Computed values

binary-encounter-Bethe (BEB) theory on G0W0 levels//ωB97X-D3(BJ) gives gaseous SeH(OEt) (name: ethoxohydridoselenium) (remark: this method missed its lab check) a peak total electron-impact ionization cross section of 12.2 Å².
binary-encounter-Bethe (BEB) theory on G0W0 levels//ωB97X-D3(BJ) predicts that gaseous As(tBu)Cl2 (name: (tert-butyl)dichloroarsine) (remark: this method missed its lab check) has a peak total electron-impact ionization cross section of 22.4 Å².
binary-encounter-Bethe (BEB) theory on G0W0 levels//ωB97X-D3(BJ) gives gaseous InH(NH3) (name: amminehydridoindium) (remark: this method missed its lab check) a peak total electron-impact ionization cross section of 9.15 Å².
binary-encounter-Bethe (BEB) theory on Hartree-Fock orbitals with an ωB97M-V threshold predicts that gaseous MgCl(SMe) (name: chloro(methanethiolato)magnesium) (remark: this method missed its lab check) has a peak total electron-impact ionization cross section of 12.7 Å².
binary-encounter-Bethe (BEB) theory on G0W0 levels//ωB97X-D3(BJ) gives gaseous LuI (name: lutetium monoiodide) (remark: not checked against measurements) a peak total electron-impact ionization cross section of 11.4 Å² and an electron energy at the peak of the ionization cross section of 53 eV.
binary-encounter-Bethe (BEB) theory on G0W0 levels//ωB97X-D3(BJ) predicts that gaseous SiMe2(OtBu) (name: (tert-butoxo)dimethylsilicon) (remark: this method missed its lab check) has a peak total electron-impact ionization cross section of 23.4 Å².
binary-encounter-Bethe (BEB) theory on G0W0 levels//ωB97X-D3(BJ) gives gaseous RuCp2 (name: bis(cyclopentadienyl)ruthenium) (remark: not checked against measurements) a peak total electron-impact ionization cross section of 32.2 Å² and an electron energy at the peak of the ionization cross section of 70 eV.
binary-encounter-Bethe (BEB) theory on G0W0 levels//ωB97X-D3(BJ) gives gaseous acac (name: the neutral radical of the acetylacetonato ligand) (remark: this method missed its lab check) a peak total electron-impact ionization cross section of 14.8 Å².
binary-encounter-Bethe (BEB) theory on G0W0 levels//ωB97X-D3(BJ) gives gaseous MoCp2Me2 (name: bis(cyclopentadienyl)dimethylmolybdenum) (remark: not checked against measurements) a peak total electron-impact ionization cross section of 39.3 Å² and an electron energy at the peak of the ionization cross section of 68 eV.
binary-encounter-Bethe (BEB) theory on Hartree-Fock orbitals with an ωB97M-V threshold gives gaseous Ge(OMe) (name: methoxogermanium) (remark: this method missed its lab check) a peak total electron-impact ionization cross section of 8.08 Å².
binary-encounter-Bethe (BEB) theory on Hartree-Fock orbitals with an ωB97M-V threshold gives gaseous ScF (name: scandium monofluoride) (remark: not checked against measurements; its ionization threshold is unsure; spin-contaminated) a peak total electron-impact ionization cross section of 5.90 Å² and an electron energy at the peak of the ionization cross section of 58 eV.
binary-encounter-Bethe (BEB) theory on G0W0 levels//ωB97X-D3(BJ) predicts that gaseous TaCl4(OiPr) (name: tetrachloro(isopropoxo)tantalum) (remark: not checked against measurements) has a peak total electron-impact ionization cross section of 28.0 Å² and an electron energy at the peak of the ionization cross section of 72 eV.